Calculated properties

InGaZnO4 (P2/m), Al on Zn's site next to a vacancy of Zn, with its cations ordered, net spin 1 μB at charge +2 and 0 μB at charge +1; DFT (r2SCAN) (remark: one charge is never the lowest (negative U); from an extrapolated curve; such barriers missed their lab check, and real ones can be far lower); ΔEb for electron capture, q = +2 (classical, from potential energy curves along the configuration coordinate) 0.03 eV; Marcus electron-capture barrier, q = +2 0.07 eV; classical barrier for hole capture at charge state +1 (configuration-coordinate diagram) 0.24 eV; Marcus barrier for hole capture in charge state +1 0.26 eV
aluminum nitride, W replacing Al, net spin 2 μB at charge +1 and 3 μB at charge 0; DFT (r2SCAN) (remark: the spin is unsure; the carrier changes its orbital on the way; from an extrapolated curve; such barriers missed their lab check, and real ones can be far lower); ΔEb for electron capture, q = +1 (classical, from potential energy curves along the configuration coordinate) 0.11 eV; classical barrier for hole capture at charge state 0 (configuration-coordinate diagram) 1.86 eV
HfZrO4 (Pc), interstitial N, net spin 1 μB at charge 0 and 0 μB at charge -1; HISS (remark: one vibration describes it poorly; the host also self-traps holes; such barriers missed their lab check, and real ones can be far lower); classical barrier for hole capture at charge state -1 (configuration-coordinate diagram) 0.50 eV; Marcus barrier for hole capture in charge state -1 0.27 eV
C-type scandium oxide, Zr replacing Sc, on the Sc site with 6 O neighbours at a mean 2.12 Å, net spin 0 μB at charge +1 and 1 μB at charge 0; DFT (r2SCAN) (remark: one charge is never the lowest (negative U); from an extrapolated curve; such barriers missed their lab check, and real ones can be far lower); ΔEb for electron capture, q = +1 (classical, from potential energy curves along the configuration coordinate) 0.26 eV; Marcus electron-capture barrier, q = +1 0.26 eV; Marcus barrier for hole capture in charge state 0 2.22 eV
HfO2 (Pca21), C on O's site, on the O site with 4 Hf neighbours at a mean 2.18 Å, net spin 0 μB at charge +4 and 1 μB at charge +3, in a metastable form at charge +4; hybrid DFT (HSE06) (remark: it has rearranged away from the named sites; from an extrapolated curve; such barriers missed their lab check, and real ones can be far lower); ΔEb for electron capture, q = +4 (classical, from potential energy curves along the configuration coordinate) 1.23 eV
sphalerite (zinc sulfide), P replacing S, net spin 0 μB at charge +1 and 1 μB at charge 0; DD-r²SCAN (remark: a lower electronic state was found; one vibration describes it poorly; such barriers missed their lab check, and real ones can be far lower); classical barrier for hole capture at charge state 0 (configuration-coordinate diagram) 0.07 eV
4H-SiC (P63mc), Y on Si's site, on the quasi-cubic site of Si, net spin 0 μB at charge +1 and 1 μB at charge 0; HISS (remark: the spin is unsure; may be a broken-symmetry spin state; such barriers missed their lab check, and real ones can be far lower); classical barrier for hole capture at charge state 0 (configuration-coordinate diagram) 0.00 eV; Marcus barrier for hole capture in charge state 0 0.00 eV
cadmium telluride, Os replacing Cd, net spin 2 μB at charge 0 and 3 μB at charge -1; DFT (r2SCAN) (remark: the spin is unsure; from an extrapolated curve; such barriers missed their lab check, and real ones can be far lower); classical barrier for hole capture at charge state -1 (configuration-coordinate diagram) 1.33 eV
diamond cubic Si (Fd-3m), N on Si's site next to Sn on Si's site, net spin 1 μB at charge 0 and 0 μB at charge -1; HISS (remark: such barriers missed their lab check, and real ones can be far lower); ΔEb for electron capture, q = 0 (classical, from potential energy curves along the configuration coordinate) 0.00 eV; Marcus electron-capture barrier, q = 0 0.00 eV; Marcus barrier for hole capture in charge state -1 1.00 eV
gallium arsenide, vacancy-B pair (V_As–B_Ga), net spin 1 μB at charge 0 and 0 μB at charge -1, in a metastable form at charge 0; DD-r²SCAN (remark: the same atoms are lower as another defect; a lower electronic state was found; the pair isn't bound at some charges; one vibration describes it poorly; the carrier moves to other atoms on the way, and a lower barrier may exist; such barriers missed their lab check, and real ones can be far lower); classical barrier for hole capture at charge state -1 (configuration-coordinate diagram) 1.22 eV; Marcus barrier for hole capture in charge state -1 0.13 eV
alpha-alumina, Co replacing Al, net spin 0 μB at charge 0 and 1 μB at charge -1, in a metastable form at charge -1; HISS (remark: a lower electronic state was found; from an extrapolated curve; such barriers missed their lab check, and real ones can be far lower); ΔEb for electron capture, q = 0 (classical, from potential energy curves along the configuration coordinate) 2.13 eV
gallium nitride, vacancy-B pair (V_N–B_Ga), net spin 0 μB at charge +3 and 1 μB at charge +2; DD-r²SCAN (remark: one charge is never the lowest (negative U); from an extrapolated curve; such barriers missed their lab check, and real ones can be far lower); ΔEb for electron capture, q = +3 (classical, from potential energy curves along the configuration coordinate) 0.67 eV
bixbyite In2O3 (Ia-3), Mo on In's site next to a vacancy of In, on the In site with 6 O neighbours at a mean 2.19 Å and the In site with 6 O neighbours at a mean 2.19 Å, net spin 0 μB at charge +2 and 1 μB at charge +1, in a metastable form at charge +1; HISS (remark: one charge is never the lowest (negative U); such barriers missed their lab check, and real ones can be far lower); ΔEb for electron capture, q = +2 (classical, from potential energy curves along the configuration coordinate) 0.00 eV; Marcus electron-capture barrier, q = +2 0.00 eV
zinc-blende Si0.5Ge0.5, H-vacancy pair (H_i–V_Si), an ordered alloy, net spin 1 μB at charge 0 and 2 μB at charge -1; hybrid DFT (HSE06) (remark: the spin is unsure; such barriers missed their lab check, and real ones can be far lower); ΔEb for electron capture, q = 0 (classical, from potential energy curves along the configuration coordinate) 0.52 eV; Marcus electron-capture barrier, q = 0 0.40 eV; Marcus barrier for hole capture in charge state -1 0.14 eV
tetragonal strontium titanate, Hg replacing Ti, net spin 1 μB at charge +1 and 0 μB at charge 0, in a metastable form at charge +1; hybrid DFT (HSE06) (remark: one charge is never the lowest (negative U); depends on the cell's size; may include a distortion of the host itself; from an extrapolated curve; such barriers missed their lab check, and real ones can be far lower); classical barrier for hole capture at charge state 0 (configuration-coordinate diagram) 0.00 eV
rutile GeO2 (P42/mnm), Co on Ge's site, net spin 2 μB at charge -1 and 3 μB at charge -2, in a metastable form at charge -1; DD-r²SCAN (remark: a lower electronic state was found; from an extrapolated curve; such barriers missed their lab check, and real ones can be far lower); classical barrier for hole capture at charge state -2 (configuration-coordinate diagram) 0.87 eV
m-zirconia, As replacing Zr, net spin 1 μB at charge 0 and 0 μB at charge -1; HISS (remark: one charge is never the lowest (negative U); such barriers missed their lab check, and real ones can be far lower); ΔEb for electron capture, q = 0 (classical, from potential energy curves along the configuration coordinate) 0.80 eV; Marcus electron-capture barrier, q = 0 1.18 eV
alpha-quartz SiO2 (P3221), Zr on Si's site next to interstitial H, net spin 1 μB at charge 0 and 0 μB at charge -1, in a metastable form at charge -1; HISS (remark: one charge is never the lowest (negative U); one vibration describes it poorly; such barriers missed their lab check, and real ones can be far lower); ΔEb for electron capture, q = 0 (classical, from potential energy curves along the configuration coordinate) 0.13 eV; Marcus electron-capture barrier, q = 0 0.02 eV; Marcus barrier for hole capture in charge state -1 0.81 eV
anatase (titanium dioxide), Ni replacing Ti, net spin 1 μB at charge +1 and 0 μB at charge 0; DD-r²SCAN (remark: the same atoms are lower as another defect; a lower electronic state was found; such barriers missed their lab check, and real ones can be far lower); ΔEb for electron capture, q = +1 (classical, from potential energy curves along the configuration coordinate) 0.61 eV
beta-Si3N4 (P63/m), Al on Si's site next to C on Si's site, net spin 1 μB at charge 0 and 0 μB at charge -1, in a metastable form at charge -1; DFT (r2SCAN) (remark: from an extrapolated curve; such barriers missed their lab check, and real ones can be far lower); ΔEb for electron capture, q = 0 (classical, from potential energy curves along the configuration coordinate) 2.25 eV; classical barrier for hole capture at charge state -1 (configuration-coordinate diagram) 0.07 eV
β-gallium oxide, vacancy-S pair (V_Ga–S_O), on the Ga site with 4 O neighbours at a mean 1.84 Å and the O site with 3 Ga neighbours at a mean 1.87 Å, net spin 0 μB at charge +1 and 1 μB at charge 0; HISS (remark: one charge is never the lowest (negative U); the same atoms are lower as another defect; a lower electronic state was found; it has rearranged away from the named sites; the host also self-traps holes; such barriers missed their lab check, and real ones can be far lower); classical barrier for hole capture at charge state 0 (configuration-coordinate diagram) 0.53 eV
ZrSiO4 (I41/amd), Al on Si's site, net spin 2 μB at charge +1 and 1 μB at charge 0; HISS (remark: the same atoms are lower as another defect; from an extrapolated curve; such barriers missed their lab check, and real ones can be far lower); classical barrier for hole capture at charge state 0 (configuration-coordinate diagram) 0.07 eV; Marcus barrier for hole capture in charge state 0 0.07 eV
germanium, C-As pair (C_Ge–As_Ge), net spin 1 μB at charge 0 and 0 μB at charge -1; HISS (remark: the pair isn't bound at some charges; from an extrapolated curve; such barriers missed their lab check, and real ones can be far lower); classical barrier for hole capture at charge state -1 (configuration-coordinate diagram) 1.15 eV
rutile SnO2 (P42/mnm), Fe on Sn's site, net spin 4 μB at charge 0 and 5 μB at charge -1; HISS (remark: from an extrapolated curve; such barriers missed their lab check, and real ones can be far lower); classical barrier for hole capture at charge state -1 (configuration-coordinate diagram) 0.01 eV